First-principles data

We ran r2SCAN on Sr4CuTi3O12 (Im-3m) and found that its field gradient Vzz (Sr) is -0.77 ×10²¹ V/m², its field gradient's asymmetry (Sr) is 0.00, its quadrupole coupling size (Sr) is 5.70 MHz, its highest NQR line (Sr) is 0.950 MHz, its field gradient Vzz (Cu) is 0.00 ×10²¹ V/m² and its field gradient Vzz (Ti) is 2.46 ×10²¹ V/m².